DFT results

Formula	Symmetry	System	Method	Remark	Result	expt.
BaSn2Te3	P-3m1	-	r2SCAN meta-GGA	doubtful: it includes the strain energy of another functional's geometry	E$_{form}$ -0.8 eV per atom	-
tetra-auricupride (AuCu)	-	(1 0 1) surface plane, 11.1 Å slab	HSE06 hybrid DFT	doubtful: it includes the strain energy of another functional's geometry	surface formation energy 1.0 J/m2	-
Hf4TiC2N3	Immm	-	HSE06 hybrid DFT	doubtful: it includes the strain energy of another functional's geometry	E$_{form}$ -1.5 eV per atom	-
AlN$_{2}$Sc	#6	Si atom occupying an Al lattice site (site 3 of 4), on 1 of 8 sublattice sites	DFT-LDA	doubtful: it includes the strain energy of another functional's geometry	substitutional energy 1.4 eV	-
As$_{2}$BaLi$_{2}$	#139	(1 0 0) surface plane, 6.7 Å slab	r2SCAN meta-GGA	-	electron affinity (EA) 2.4 eV	-
Al$_{3}$GaIn$_{3}$P$_{7}$	#8	neutral vacancy on the P sublattice (site 3 of 7), supercell of 42 atoms	HSE06 hybrid DFT	doubtful	theoretical maximum bandgap in the neighbourhood of the Fermi energy 0.561 eV; total spin moment per cell 0.500 Bohr magnetons; highest spin moment of any atom 0.117 Bohr magnetons	-
CoNb$_{2}$Rh	#123	-	DFT (PBEsol)	-	density of electronic states g(E) within roughly 0.4 eV on either side of the Fermi level 0.999 states/eV per atom	-
BiIn$_{6}$Ni$_{4}$Sb	#38	-	HSE06 hybrid DFT	doubtful: it includes the strain energy of another functional's geometry	E$_{form}$ -0.1 eV per atom	-
CASN (CaAlSiN$_{3}$)	#4	(1 0 0) surface plane, 9.8 Å slab	TASK	doubtful: the result may have an error that comes from the set-up or the analysis	theoretical minimum direct band gap 3.479 eV	bulk CaAlSiN3 (orthorhombic, Cmc21): band gap = 4.91 eV
As$_{3}$GaIn$_{4}$Sb$_{2}$	#160	(11$\bar{2}$0) surface plane, 8.7 Å slab	HSE06 hybrid DFT	-	VBM depth below vacuum 5.1 eV	-
Al$_{4}$AsInSb$_{4}$	#160	(11$\bar{2}$0) surface plane, 6.5 Å slab	HSE06 hybrid DFT	-	mean nearest-neighbour distance 2.612 Å; distance between the top and bottom atomic planes of the slab 5.240 Å; minimum nearest-neighbour distance 2.418 Å	-
MoPdTi$_{2}$	#225	(1 1 0) surface plane, 11.0 Å slab	EV93	-	density of electronic states g(E) within roughly 0.2 eV on either side of the Fermi level 0.766 states/eV per atom	-